Calculated properties

At the r²SCAN on HSE06 geometries level, Ge on Si's site next to Si on N's site in beta-Si3N4 [P63/m] (charge +2, spin 1/2, on the N site with 3 Si at a mean 1.74 Å, about Cs symmetry, nucleus: N with 3 Si at 1.73 Å, 5.39 Å from the atom with the most spin, mean of 2 alike) shows a ¹⁴N nuclear quadrupole coupling constant of -2.30 MHz and a ∫(ρ↑ − ρ↓) dV over the atom's Voronoi cell of 0.005 electrons.